At the r2SCAN+D3(BJ) level, C10H24P2O4 (space group C2/m, monoclinic) (+1% uniaxial strain parallel to [001]) shows a volume of 9.2 Å³ per atom.